DFT results

1. gas-phase dissociation HfMeF2 → HfMeF + F: PBE0-D3(BJ)//ωB97X-D3(BJ) (remark: not checked against measurements; the spin-orbit correction may lower a closed shell slightly too much) bond dissociation energy at 0 K 6.86 eV
2. VN (space group P-6m2), Ru on N's site, rich limits set by the pure elements or spontaneous vacancies, ignoring other compounds: optB86b-vdW on r2SCAN geometries (remark: not checked against measurements) solution energy of Ru under V-rich conditions, relative to bulk Ru 7.00 eV, solution energy of Ru under N-rich conditions, relative to bulk Ru 9.73 eV
3. wurtzite GaN (space group P63mc), Mn on Ga's site, with the pure elements as reservoirs: HSE (remark: a hybrid suits this metal reservoir poorly; not checked against measurements) defect formation energy at mid-gap 1.14 eV, favoured charge state with the Fermi energy at the middle of the band gap -1 e, formation energy at the VBM for charge state +2 -0.19 eV, formation energy at the VBM for charge state +1 0.27 eV, formation energy at the VBM for charge state 0 1.16 eV, formation energy at the VBM for charge state -1 2.75 eV
4. O_i in a-Ga-Zn-O (Ga:Zn = 1:1), at a site where it rests at charge 0 as a peroxide ion, with O bonded to Zn at 2.10 Å, Ga at 2.25 Å, Ga at 2.27 Å, Zn at 2.34 Å, and O bonded to Zn at 1.98 Å, Zn at 2.06 Å, Zn at 2.06 Å: HSE06 (relaxed in HSE06) (remark: a learned potential made the glass; not checked against measurements, and a related check on crystals missed; one site in one model) (0/−) defect level below the bottom of the conduction band 1.20 eV, (−/2−) defect level below the bottom of the conduction band 1.82 eV, (0/2−) defect level above the top of the valence band 1.46 eV, (0/−) defect level above the top of the valence band 1.77 eV, (−/2−) defect level above the top of the valence band 1.15 eV
5. thermal ALD cycle Co(Me-amd)2 → SiH4 → H2 for CoSi2 on the Si-terminated (111) face of CoSi2, doses: 10 Pa for 2 s then 100 Pa for 10 s then 100 Pa for 10 s, with 5 s purges, Me-amd: N,N'-dimethylacetamidinate: a mean-field microkinetic model on r2SCAN+rVV10//rev-vdW-DF2 (worse than guessing on published processes) (remark: this model missed its lab check; growth from the precursor alone may be false; the precursor already loosens a ligand as it lands; the model has no sink for the precursor's carbon, so any that stays limits growth; the precursor may be bound too weakly, as this method favours another spin; unlimited, CVD-like growth from an endless supply of gas, with solid C favoured) net growth per cycle of cobalt at a deposition temperature of 400 °C 4000 atoms/nm², net growth per cycle of silicon at a deposition temperature of 400 °C 8100 atoms/nm²
6. amorphous Si3N4 film surface with NH2 and NH site densities of 4.3 and 4.3 nm⁻², respectively, tricarbonyl(2,3-dimethylbutadiene)ruthenium adsorbed, cell footprint 1.16 nm², gas pressure set to 10 Pa: transition-state theory on optB88-vdW//r2SCAN+rVV10 (remark: not checked against measurements; one patch of a glass that a learned potential made; the slab has a lower form) log10(equilibrium coverage) of the molecularly adsorbed species at 250 °C, as a fraction of sites and with reactions neglected -5.9
7. CH3* on Si-terminated TiSi(210) (cell axes b < c < a): r2SCAN+rVV10//rev-vdW-DF2 (remark: the same calculation in rev-vdW-DF2 missed its lab check) surface binding energy of the adsorbate, E_b (negative if bound) -1.92 eV, formation energy (reference species: CH4(g), H2(g)) 0.42 eV
8. gas-phase ion-pair process e⁻ + SO2(OH) → SO2⁺ + OH⁻ + e⁻: r2SCAN-D4//ωB97X-D3(BJ) (remark: not checked against measurements) 0 K thermochemical limit for the reaction 11.82 eV
9. tetragonal molybdenum arsenide Mo5As4 (space group I4/m), relaxed using the r2SCAN functional: LAK + Boltzmann transport with a constant mean free path (remark: not checked against measurements) transverse orbital magnetoresistance Δρ/ρ at Bλ = 100 T nm (averaged over three axes) 1.2 %, transverse orbital magnetoresistance Δρ/ρ at Bλ = 1000 T nm (averaged over three axes) 29 %, orbital contribution to the longitudinal magnetoresistance at Bλ = 100 T nm, averaged over x, y and z 0.69 %, orbital contribution to the longitudinal magnetoresistance at Bλ = 1000 T nm, averaged over x, y and z 21 %
10. amorphous multicomponent oxide with In, Ga and Zn cations in a mole ratio of 1:2:1, In atom (with a share of the trapped electrons; neighbours O at 2.12, 2.17, 2.26 and 2.28 Å; nearest metal Ga at 2.64 Å; 1.74 Å from the defect) at an O vacancy (charge 0; the missing O was bonded to 1 In and 2 Ga; nearest metals Ga at 1.4 Å, In at 1.7 Å, Ga at 2.9 Å, Zn at 3.3 Å and Ga at 3.4 Å): HSE06 ΔSCF on r2SCAN geometries (remark: not checked against measurements; a learned potential made the glass) In 3d chemical shift in binding energy, referenced to the average of all In sites in the defect-free film -0.62 eV
11. O_i in a-In-Zn-O (In:Zn = 5:1), peroxo species when q = 0, r(O–In) = 2.12, 2.19 Å and, for the partner atom, r(O′–In) = 2.18, 2.42 Å: HSE (remark: a learned potential made the glass; not checked against measurements, and a related check on crystals missed; a single hole may be bound too weakly; one site in one model) (0/−) defect level below the bottom of the conduction band -0.30 eV, (−/2−) defect level below the bottom of the conduction band 0.75 eV, (0/−) defect level above the top of the valence band 2.28 eV, (−/2−) defect level above the top of the valence band 1.23 eV
12. InGaZnO4 in the amorphous state, O atom (bonded to 3 In and 1 Zn; to 2 In and 1 Zn without the defect; 2.65 Å from the defect) at an O vacancy holding two H (charge 0; as two H on metals; the missing O was bonded to 2 In and 1 Zn; nearest metals In at 2.0 Å, In at 2.4 Å, Zn at 3.2 Å, Ga at 3.3 Å and Ga at 3.6 Å): HSE06 on r2SCAN geometries (remark: such values missed their lab check; a learned potential made the glass) ¹⁷O quadrupolar coupling constant C_Q 2.50 MHz